Calculated properties

HSE06 run on ordered Hf0.5Zr0.5O2 in Pc, complex formed by the oxygen self-interstitial and the oxygen self-interstitial, polar orthorhombic phase, Hf and Zr in alternate (001) planes, charge -1, spin 1/2, about C1 symmetry, nucleus: O with 1 O at 2.01 Å, 2 Zr at 2.06 to 2.10 Å and 1 Hf at 2.31 Å, part of the defect, 2.01 Å from the atom with the most spin (remark: this charge is never the stable one) finished: smallest-magnitude principal value of the ¹⁷O hyperfine tensor = -24.6 MHz, ¹⁷O A-tensor eigenvalue of intermediate magnitude = -24.7 MHz, principal component of A(¹⁷O) with the largest absolute value = -208 MHz, core-polarization contribution to the ¹⁷O isotropic hyperfine coupling constant = 52.4 MHz
B2GP-PLYP-D3(BJ)//ωB97X-D3(BJ) run on gas-phase ion-pair process e⁻ + MoO(OH) → MoO⁺ + OH⁻ + e⁻ (remark: not checked against measurements; a ground state's spin is unsure) finished: thermochemical onset at 0 K = 10.69 eV
r2SCAN+rVV10 run on α-cristobalite SiO2(101) with 4.9 Si-H per nm², O atom (in OH; bonded to H, and to Si of the surface) of reacted atomic O (turned into OH (with H from the slab, on Si)), 0.61 nm⁻² coverage (remark: other products may be lower) finished: oxygen–hydrogen bond length = 0.96 Å, length of the O-Si bond to the substrate = 1.62 Å, height above the topmost non-hydrogen atom of the adsorbate-free surface = 1.0 Å
DLPNO-CCSD(T)/CBS//B3LYP-D4 plus ωB97M-V/SMD solvation with no outer waters run on reaction [TaF5(OH)]⁻ + HF ⇌ [TaF6]⁻ + H2O in aqueous solution (remark: not checked against measurements, and ωB97M-V/SMD's mean absolute error on binding constants is 8.1 log units) finished: decadic logarithm of K_eq at 25 °C = 7.5
r²SCAN run on a-InZnO (In:Zn = 5:1), O atom (neighbours In at 2.12 Å (which has 5 O), In at 2.23 Å (6 O), In at 2.40 Å (6 O), In at 2.43 Å (6 O); 1.73 Å from the defect) at an O vacancy holding one H (charge +1; as H on metal; the missing O was bonded to 4 In; nearest metals In at 2.2 Å, In at 2.3 Å, In at 2.5 Å, In at 2.7 Å and Zn at 2.9 Å) (remark: such values missed their lab check; a learned potential made the glass; the sign means little, as η is near 1) finished: NQCC C_Q for ¹⁷O = 1.40 MHz, η (EFG) = 0.82
LAK on r2SCAN geometries run on a-GaZnO (Ga:Zn = 1:5), Zn atom (bonded to 4 O at 1.94 to 2.01 Å), non-defective cell, melt-quench realization 1 (remark: such values missed their lab check; a learned potential made the glass) finished: ⁶⁷Zn C_Q = 21.6 MHz
detailed balance with unit sticking on RPBE//rev-vdW-DF2 run on H2 adsorbed on Rh(211) (remark: the same calculation in rev-vdW-DF2 missed its lab check on binding energies) finished: log10 of the thermal desorption rate constant k_des in s⁻¹ at 200 °C = 10.5, log10 of the thermal desorption rate constant k_des in s⁻¹ at 300 °C = 11.1, log10 of the thermal desorption rate constant k_des in s⁻¹ at 400 °C = 11.5
rev-vdW-DF2//r2SCAN+rVV10 run on clean Mo(110) surface, reaction MoCl5 → MoCl4* + Cl* at a full inhibitor layer of pentanenitrile (bound by BuCN → C5H8N* + ½ H2; 2.6 per nm²), surface cell area 1.54 nm² (remark: not checked against measurements; other bonds change too) finished: energy of the adsorbed products relative to the separated reactants = -1.95 eV
r²SCAN run on amorphous Ga-Zn oxide (Ga:Zn = 1:2), Zn atom (bonded to 4 O; 3.14 Å from the defect) at an O vacancy (charge +2; the missing O was bonded to 1 Ga and 3 Zn; nearest metals Ga at 2.1 Å, Zn at 2.2 Å, Zn at 2.4 Å, Zn at 3.1 Å and Zn at 3.1 Å) (remark: such values missed their lab check; a learned potential made the glass; the sign means little, as η is near 1) finished: ⁶⁷Zn C_Q = -20.0 MHz, η (EFG) = 0.93
HSE06 run on Bi substituting for W in free-standing monolayer 2H-WS2 (remark: such values missed their lab check) finished: ε(0/+) − E_v = 0.18 eV, E_c − ε(0/+) = 2.18 eV, vacuum-aligned ε(+1/0) = -5.94 eV, ε(-/0) − E_v = 1.15 eV, E_c − ε(-/0) = 1.21 eV, vacuum-aligned ε(0/-1) = -4.96 eV
ωB97M-V//r2SCAN+rVV10 run on bare amorphous HfO2, reaction HfCl4 → HfCl3* + Cl*, 1.19 nm² cell (remark: not checked against measurements; one patch of a glass that a learned potential made; other bonds change too) finished: energy of the adsorbed products relative to the separated reactants = -4.16 eV
HSE06 run on 4H-SiC in P6_3mc, complex formed by a phosphorus dopant on a silicon site and a carbon vacancy defect, 4H polytype, charge 0, spin 1/2, on the quasi-cubic site of C and the quasi-cubic site of Si, about Cs symmetry, nucleus: Si with 3 C at 1.89 to 1.98 Å, 3.01 Å from the atom with the most spin, mean of 2 alike (remark: the isotropic part lacks core polarization) finished: Fermi-contact hyperfine coupling a for silicon-29 = -44.2 MHz, axial component b of the ²⁹Si hyperfine tensor (A∥ = a + 2b) = -7.94 MHz